DFT results

r²SCAN run on a-In-Zn-O (cation ratio In:Zn = 1:5), Zn atom (bonded to 5 O; to 4 O without the defect; 2.46 Å from the defect) at an O vacancy holding two H (charge +2; as one H on metal and a hydroxyl; the missing O was bonded to 1 In and 3 Zn; nearest metals Zn at 1.9 Å, Zn at 2.2 Å, In at 2.3 Å, Zn at 2.8 Å and Zn at 3.1 Å) (remark: such values missed their lab check; a learned potential made the glass) finished: quadrupole coupling C_Q of ⁶⁷Zn = 16.0 MHz, field-gradient asymmetry η = 0.39
r2SCAN + Boltzmann transport with a constant relaxation time run on tetragonal SrSnP (space group P4/nmm), r2SCAN-relaxed structure (remark: this method missed its lab check on Hall coefficients for a constant mean free path; without dispersion, so weakly bound layers or chains may lie too far apart; so anisotropic that a polycrystal's value can lie far from the mean) finished: ordinary weak-field Hall coefficient at 295 K (negative if electron-like) (field along a) = -6.04 ×10⁻¹⁰ m³/C, ordinary weak-field Hall coefficient at 295 K (negative if electron-like) (field along c) = -2.80 ×10⁻¹⁰ m³/C, ordinary weak-field Hall coefficient at 295 K (negative if electron-like) (averaged over directions) = -4.96 ×10⁻¹⁰ m³/C
ωB97M-V/SMD//B3LYP-D4 run on first intermediate in the aqueous cleavage of the B-O bond of B(OH)2-OSi(OH)3 (a cluster model of borosilicate glass) by acid hydrolysis with H3O⁺, 1 further explicit water, etchant at 1 mol/L, associative path; at this point: adduct finished: B-O Wiberg bond order (bond to the leaving group) = 0.83, intrinsic atomic orbital charge on the central B = 0.94 e, intrinsic atomic orbital charge on the leaving O = -0.90 e
PW6B95-D3(BJ)//ωB97X-D3(BJ) run on gas-phase oxygen transfer Ir(C2H4)Cp + N2O → IrO(C2H4)Cp + N2 (remark: the same calculation in ωB97M-V missed its lab check on transition metals' reaction enthalpies) finished: reaction enthalpy at 298 K = -190.8 kJ/mol
rev-vdW-DF2 run on Al(CH3)Br adsorbed on Mo(321) (remark: this method missed its lab check; some starts fell apart, so it may be short-lived) finished: formation energy (against Al(s), HBr(g), CH4(g) and H2(g)) = -2.87 eV
LDA run on wz-Al0.67Sc0.33N with a cation-site Gd concentration of 16.7%, zero stress, single Al24Sc16Gd8N48 SQS, lowest-energy unconstrained switching path found, 48 f.u. reversed (remark: not checked against measurements) finished: switching barrier = 43.0 meV per formula unit
DD-r2SCAN run on β-silicon nitride, Fe(i), M_tot = 2 μ_B at q = -2, M_tot = 1 μ_B at q = -3 (remark: the same atoms are lower as another defect; may be a broken-symmetry spin state) finished: mass-weighted displacement ΔQ between the charge states (-2/-3) = 2.68 amu^½ Å, largest displacement of an atom between the charge states (-2/-3) = 0.26 Å
r2SCAN ΔSCF on HSE06 geometries run on non-crystalline SiO2 layer over a non-crystalline InGaZnO4 underlayer, Si atom (bonded to 3 O at 1.62 to 1.63 Å and 1 Si at 2.50 Å; 1.3 Å from the defect's centre; 4.0 Å into the amorphous SiO2 from the interface) at an O vacancy (charge 0; 3.0 Å into the amorphous SiO2 from the interface) in a stack (remark: atoms' shifts narrowly missed their lab check; one small model of the interface; the frozen core made Si's shifts 12% too large in test molecules) finished: core-level Si 2p binding-energy shift (relative to the mean line inside the amorphous SiO2 without the defect) = -0.47 eV
HSE06-D3(BJ)//r2SCAN+rVV10 with a ωB97M-V cluster correction run on Si(111), with one F on each top Si atom, etch step (*Si)3Si• + SF4(g) → (*Si)3SiF + SF3(g) (the dangling bond taking F from SF4), 1.15 nm² cell (remark: r2SCAN+rVV10 missed its lab check on barriers; semilocal DFT tends to lower or remove radicals' barriers) finished: activation barrier (from the adsorbed state) = 0.32 eV, transition-state energy (relative to the separated reactants) = 0.02 eV, reverse barrier (from the adsorbed products) = 1.78 eV, overall barrier (largest rise from any state to a later one, desorption included) = 0.32 eV
r2SCAN-D4//ωB97X-D3(BJ) run on gas-phase dissociative electron attachment e⁻ + Zn(NHtBu)2 → Zn(NHtBu) + NHtBu⁻ (remark: not checked against measurements) finished: thermochemical threshold energy at 0 K = 2.56 eV
r²SCAN run on InGaZnO4 (amorphous), O atom (neighbours Ga at 1.85 Å (which has 4 O), Ga at 1.89 Å (4 O), In at 2.15 Å (6 O); 2.51 Å from the defect) at an O vacancy (charge +2; the missing O was bonded to 2 Ga and 1 Zn; nearest metals Zn at 1.6 Å, Ga at 2.3 Å, Ga at 2.3 Å, Ga at 2.6 Å and Ga at 3.2 Å) (remark: not checked against measurements; a learned potential made the glass; without the cell's charged background, about 0.2 eV higher per unit of positive charge; with the core hole its sign may differ) finished: initial-state O 1s binding-energy shift (relative to its element's mean in the defect-free film) = 0.51 eV, initial-state O 1s binding-energy shift (relative to the same atom without the defect) = 0.55 eV
HSE06-D3(BJ)//r2SCAN+rVV10 run on a-HfO2 with an OH site density of 6.7 sites/nm², reaction O-H* + Hf(OtBu)4 → O-Hf(OtBu)3* + tBuOH (Hf(OtBu)4 = tetrakis(tert-butoxo)hafnium) at a full inhibitor layer of butanethiol (bound by BuSH + OH* → C4H9S* + H2O; 3.3 per nm²), less one molecule per cell,, lateral cell area: 1.19 nm² (remark: not checked against measurements; one patch of a glass that a learned potential made; the separated products may be too high) finished: reaction energy (from the separated reactants to the separated products) = -0.81 eV